## hydroxylated α-cristobalite SiO₂(101) (single silanols, 4.9 OH/nm²), band of the torsion of OH bonded to Hf (one mode per cell) at the reacting site before the step Hf-O-H* + Zr(NMe2)4 → Hf-O-Zr(NMe2)3* + HNMe2 (earlier: HfCl4 binds at O-H and loses Cl as HCl, then H2O replaces the grafted group's Cl with OH, releasing HCl (three times)), computational cell 1.6 nm² in area
GGA-PBEsol results
remark: such values missed their lab check in r2SCAN+rVV10; less sure, as it couples to atoms that were held
harmonic wavenumber: 419 cm-1